Calculated properties

| compound | case | theory | remark | result |
|---|---|---|---|---|
| Σ35 (513)[11-2] symmetric tilt grain boundary in fcc Au | - | PBEsol + SOC + Landauer transport | the same calculation in r2SCAN missed its lab check | specific resistance 0.218 fΩ m²; mean reflection coefficient for electrons 16.2 %; Landauer conductance per unit area 0.7432 ×10¹⁵ S/m² |
| asymmetric 96° grain boundary (1 -13 4)/(-1 5 5) in C49 ZrSi2 | - | PBEsol + Landauer transport | the same calculation in r2SCAN missed its lab check on pure metals' clean boundaries; may not be converged | specific resistance 3.22 fΩ m²; average probability that an electron coming from the (1 -13 4) grain is reflected 50.6 %; average probability that an electron coming from the (-1 5 5) grain is reflected 55.3 %; Landauer conductance per unit area 0.1647 ×10¹⁵ S/m² |
| the asymmetric 52.2° grain boundary (3 -4 0)/(2 -11 10) (Σ75) in bcc Nb | - | PBEsol + Landauer transport | the same calculation in r2SCAN missed its lab check; may depend on the cell's size | specific resistance 0.639 fΩ m²; average probability that an electron coming from the (3 -4 0) grain is reflected 54.8 %; average probability that an electron coming from the (2 -11 10) grain is reflected 54.6 %; Landauer conductance per unit area 0.8555 ×10¹⁵ S/m² |
| the Σ51 (117)[1-10] symmetric tilt grain boundary in CsCl-type RhAl | - | r2SCAN + Landauer transport | this method missed its lab check on pure metals' clean boundaries; may not be converged | specific resistance 2.17 fΩ m²; mean reflection coefficient for electrons 50.0 %; Landauer conductance per unit area 0.2307 ×10¹⁵ S/m² |
| Σ3 (22-1)/(001)[1-10] ATGB in CsCl-type IrAl | - | PBEsol + Landauer transport | the same calculation in r2SCAN missed its lab check on pure metals' clean boundaries | specific resistance 8.38 fΩ m²; average probability that an electron coming from the (22-1) grain is reflected 73.0 %; average probability that an electron coming from the (001) grain is reflected 74.4 %; Landauer conductance per unit area 0.08789 ×10¹⁵ S/m² |
| the (22-41)[1-100] symmetric tilt grain boundary in hcp Re | - | PBEsol + Landauer transport | the same calculation in r2SCAN missed its lab check; a lower structure may exist | specific resistance 0.895 fΩ m²; mean reflection coefficient for electrons 50.9 %; Landauer conductance per unit area 0.5690 ×10¹⁵ S/m² |
| CsCl-type IrAl(110) / C11b WSi2(110) junction | stacking from bottom to top, 11:8 coincidence cell, strain ≤ 1.9%, close-packed rows rotated by 13° from one crystal to the next | LAK + Landauer transport | the same calculation in r2SCAN missed its lab check on sharp joins of pure metals; an idealized interface; sensitive to the cell, as the crystal has few channels | specific resistance 24.9 fΩ m²; average reflection probability for electrons incident from the lower IrAl 88.7 %; R̄ (incident from the upper WSi<sub>2</sub>) 74.0 %; Landauer conductance per unit area 0.03273 ×10¹⁵ S/m² |
| Σ33 (118)[1-10] symmetric tilt grain boundary in fcc Cu | - | PBEsol + Landauer transport | the same calculation in r2SCAN missed its lab check; may include another fault beside the boundary; a lower structure may exist; may depend on the cell's size | specific resistance 0.109 fΩ m²; mean reflection coefficient for electrons 10.9 %; Landauer conductance per unit area 1.002 ×10¹⁵ S/m² |
| (11-21) twin boundary in WC-type WC | - | PBEsol + SOC + Landauer transport | the same calculation in r2SCAN missed its lab check on pure metals' clean boundaries | specific resistance 5.20 fΩ m²; mean reflection coefficient for electrons 59.1 %; Landauer conductance per unit area 0.1136 ×10¹⁵ S/m² |
| bcc-W(110)/fcc-Cu(111) interface at an interfacial O coverage of 15.1 atoms nm⁻² | stacking from bottom to top, 14:18 coincidence cell, strain ≤ 1.3%, close-packed rows rotated by 6° from one crystal to the next | PBEsol + Landauer transport | the same calculation in r2SCAN missed its lab check on sharp joins of pure metals; an idealized interface | specific resistance 5.10 fΩ m²; average reflection probability R for electrons incident from the lower W side 81.5 %; 1 − T̄ for electrons incident from the upper Cu (T̄ = mean transmission probability) 85.3 %; Landauer conductance per unit area 0.1636 ×10¹⁵ S/m² |
| asymmetric 59° GB with boundary planes (-9 3 4) and (7 -1 -16) in MoSi<sub>2</sub> with the C11b structure | - | LAK + Landauer transport | the same calculation in r2SCAN missed its lab check on pure metals' clean boundaries; sensitive to the cell, as the crystal has few channels; a form of nearly equal energy has another resistance | specific resistance 25.6 fΩ m²; average probability that an electron coming from the (-9 3 4) grain is reflected 72.6 %; average probability that an electron coming from the (7 -1 -16) grain is reflected 76.0 %; Landauer conductance per unit area 0.02901 ×10¹⁵ S/m² |
| Σ33 (441)[1-10] symmetric tilt grain boundary in bcc Mo | - | r2SCAN + Landauer transport | this method missed its lab check; may not be converged | specific resistance 0.827 fΩ m²; mean reflection coefficient for electrons 49.3 %; Landauer conductance per unit area 0.5964 ×10¹⁵ S/m² |
| the Σ39 (111) twist grain boundary in fcc Al | - | r2SCAN + Landauer transport | this method missed its lab check | specific resistance 0.293 fΩ m²; mean reflection coefficient for electrons 29.1 %; Landauer conductance per unit area 0.9920 ×10¹⁵ S/m² |
| Ir/TiN/Ir via interface, fcc Ir(111) on both sides, with 15 atomic planes of N-terminated rock-salt TiN(111) | bottom/middle/top, surface cell ratio 16:13:16, ε<sub>max</sub> = 0.5%, in-plane rotation of close-packed rows between adjacent crystals 14° (lower interface), 14° (upper interface), twin-related leads | PBEsol + Landauer transport | the same calculation in r2SCAN missed its lab check on sharp joins of pure metals; an idealized interface; a lower structure may exist | specific resistance 2.42 fΩ m²; mean reflection coefficient for electrons 82.2 %; Landauer conductance per unit area 0.3391 ×10¹⁵ S/m² |
| asymmetric 44.4° grain boundary (1 -11 5)/(-1 -1 1) (Σ21) in fcc Ir | - | r2SCAN + Landauer transport | this method missed its lab check | specific resistance 0.632 fΩ m²; average probability that an electron coming from the (1 -11 5) grain is reflected 57.2 %; average probability that an electron coming from the (-1 -1 1) grain is reflected 53.5 %; Landauer conductance per unit area 0.8757 ×10¹⁵ S/m² |
| bcc Mo(110) / 7.5 C atoms per nm² / CsCl-type NiAl(110) junction | stacking from bottom to top, 9:6 coincidence cell, strain ≤ 2.5%, close-packed rows rotated by 16° from one crystal to the next | PBEsol + Landauer transport | the same calculation in r2SCAN missed its lab check on sharp joins of pure metals; an idealized interface | specific resistance 1.34 fΩ m²; average reflection probability R for electrons incident from the lower Mo side 61.5 %; R̄ (incident from the upper NiAl) 58.0 %; Landauer conductance per unit area 0.4455 ×10¹⁵ S/m² |
| the asymmetric 48.2° grain boundary (5 -7 1)/(-1 -1 1) (Σ15) in L12 Al3Li | - | PBEsol + Landauer transport | the same calculation in r2SCAN missed its lab check on pure metals' clean boundaries; a form of nearly equal energy has another resistance | specific resistance 0.688 fΩ m²; average probability that an electron coming from the (5 -7 1) grain is reflected 40.2 %; average probability that an electron coming from the (-1 -1 1) grain is reflected 38.0 %; Landauer conductance per unit area 0.5687 ×10¹⁵ S/m² |
| fcc-Rh(111)/bcc-Ta(110) (2 ML)/fcc-Rh(111) junction | lowest layer named first, shared in-plane supercell holding 11:9:11 surface cells, peak strain 0.4%, angle between close-packed rows across the lower interface 5°, across the upper 5°, metal on both sides oriented alike | r2SCAN + Landauer transport | this method missed its lab check on sharp joins of pure metals; an idealized interface; it has moments that may be an artifact | specific resistance 1.49 fΩ m²; mean reflection coefficient for electrons 76.7 %; Landauer conductance per unit area 0.5145 ×10¹⁵ S/m² |
| twin boundary in TiB<sub>2</sub> (AlB<sub>2</sub>-type, twin plane (31-41)) | - | LDA + Landauer transport | the same calculation in r2SCAN missed its lab check on pure metals' clean boundaries; its magnetic state is unsure | specific resistance 3.75 fΩ m²; mean reflection coefficient for electrons 56.3 %; Landauer conductance per unit area 0.1501 ×10¹⁵ S/m² |
| bcc Mo(110) / MnP-type NiSi(010) junction | stacking from bottom to top, 12:3 coincidence cell, strain ≤ 1%, close-packed rows rotated by 22° from one crystal to the next | LAK + Landauer transport | the same calculation in r2SCAN missed its lab check on sharp joins of pure metals; an idealized interface | specific resistance 2.04 fΩ m²; average reflection probability R for electrons incident from the lower Mo side 73.3 %; R̄ (incident from the upper NiSi) 46.4 %; Landauer conductance per unit area 0.2935 ×10¹⁵ S/m² |
| asymmetric 73° grain boundary (4 -1 -3)/(-2 1 15) in D023 Al3Zr | - | LAK + Landauer transport | the same calculation in r2SCAN missed its lab check on pure metals' clean boundaries | specific resistance 2.89 fΩ m²; average probability that an electron coming from the (4 -1 -3) grain is reflected 57.8 %; average probability that an electron coming from the (-2 1 15) grain is reflected 47.1 %; Landauer conductance per unit area 0.1817 ×10¹⁵ S/m² |
| bcc W(110) / L10 TiAl(101) junction | ordered bottom → top, 12:6 lateral supercell, strained ≤2.4%, close-packed directions in parallel | LDA + Landauer transport | the same calculation in r2SCAN missed its lab check on sharp joins of pure metals; an idealized interface; its magnetic state is unsure | specific resistance 1.57 fΩ m²; average reflection probability R for electrons incident from the lower W side 60.1 %; R̄ (incident from the upper TiAl) 57.3 %; Landauer conductance per unit area 0.3734 ×10¹⁵ S/m² |
| twin boundary in MoP (WC-type, twin plane (11-25)) | - | LAK + Landauer transport | the same calculation in r2SCAN missed its lab check on pure metals' clean boundaries | specific resistance 1.89 fΩ m²; mean reflection coefficient for electrons 57.4 %; Landauer conductance per unit area 0.3041 ×10¹⁵ S/m² |
| bcc Ta(110) / Si-terminated fluorite CoSi2(111) junction | stacking from bottom to top, 8:5 coincidence cell, strain ≤ 0.8%, close-packed rows rotated by 25° from one crystal to the next | LAK + Landauer transport | the same calculation in r2SCAN missed its lab check on sharp joins of pure metals; an idealized interface | specific resistance 1.45 fΩ m²; average reflection probability R for electrons incident from the lower Ta side 73.9 %; R̄ (incident from the upper CoSi<sub>2</sub>) 48.4 %; Landauer conductance per unit area 0.4228 ×10¹⁵ S/m² |